- w-Al₀.₆₇Sc₀.₃₃N(0001) capacitor (Mo(110) electrodes, shorted, V = 0), 8 cation planes thick, ordered alloy with zigzag chains of the rarer cation, bcc Mo strained to fit the film, abrupt single-domain model, with 1 N added for each outermost cation at its top interface, polarized away from the top interface, at the interface that the polarization points away from: r2SCAN+rVV10 (remark: not checked against measurements; an electrode reconstructed) interfacial separation (outermost film cations to first electrode plane) 3.14 Å, out-of-plane buckling of the electrode's atomic layer adjacent to the film 1.45 Å, Bader charge per unit area of the electrode half nearer the interface 15.87 e/nm², average net Bader charge of the outermost N in the film -1.63 e, height of the film's outermost N atom relative to its last cation plane 4.11 Å
- GaAs (F-43m), antiphase boundary on (110), after sliding sideways from the ideal structure, under 3% compressive strain along the plane's normal, counting the work against that constant stress: r2SCAN (remark: not checked against measurements) planar fault energy 508 mJ/m²
- MoF5 adsorbed on Si-terminated tetragonal MoSi2(112): rev-vdW-DF2 ΔE_ZPE,ads 0.01 eV, q_ads (Bader) -1.83 e, adsorbate-induced work function change, one adsorbate per 1.24 nm² 0.75 eV, harmonic ν_max of the adsorbate 633 cm⁻¹
- amorphous In-Zn-O with In:Zn = 5:1, In atom (bonded to 6 O at 2.17 to 2.29 Å), quenched structure 2, no defects: HSE06 on r2SCAN geometries (remark: such values missed their lab check, which had only other elements; a learned potential made the glass) QCC C_Q for In-115 -146 MHz
- gaseous (CH3)2NNH2, 10 Pa diluted in 100 Pa N₂: unimolecular rate theory on ωB97M-V//PBE0-D3(BJ) (remark: this method missed its lab check on main-group rates) log10(k_max / s⁻¹) for total one-step unimolecular decomposition at 100 °C, with k_max an upper bound -17.2, log10(k_max / s⁻¹) for total one-step unimolecular decomposition at 200 °C, with k_max an upper bound -9.6, log10(k_max / s⁻¹) for total one-step unimolecular decomposition at 300 °C, with k_max an upper bound -4.9, log10(k_max / s⁻¹) for total one-step unimolecular decomposition at 400 °C, with k_max an upper bound -1.7, temperature where the upper bound to the summed rate of one-step unimolecular decomposition pathways equals 0.01 s⁻¹ 390 °C
- HfF₄(100) with one added HfF₄ unit, reaction Hf* + F* + H2(g) → HfH* + HF(g) at the added Hf atom (originally bonded to 6 F), 1.52 nm^2 surface supercell: HSE06-D3(BJ)//r2SCAN+rVV10 (remark: not checked against measurements) energy of reaction for ligand uptake 1.87 eV
- zincblende Si₀.₅Ge₀.₅ (F4̄3m, #216), hydrogen in an interstitial position complexed with oxygen in an interstitial position, an ordered alloy, charge 0, spin 1/2, about Cs symmetry, nucleus: Si with 4 Ge at 2.40 Å, 6.0 Å from the atom with the most spin, mean of 2 alike: HSE06 (remark: this charge is never the stable one; the isotropic part lacks core polarization) ²⁹Si A-tensor principal component of least magnitude -11.6 MHz, median-magnitude eigenvalue of A(²⁹Si) -12.0 MHz, ²⁹Si A-tensor eigenvalue of greatest magnitude -18.0 MHz
- Br adsorbed on clean Al(110), coverage 13.3 nm⁻², reaction HBr(g) → Br(surface) + 1/2 H2(g), 0.90 nm^2 surface supercell: r2SCAN+rVV10 (remark: this method missed its lab check; a rebuilt layer, which a real surface needn't reach) avg. reaction energy, zero to current coverage -1.47 eV